Calculated properties

Task: estimate the r2SCAN0 result for tetragonal barium manganese zirconium oxide (Ba16MnZr7O32) (space group P4/mmm).
Answer: density 6.15 g/cm³ and energy above competing phases 7 meV/atom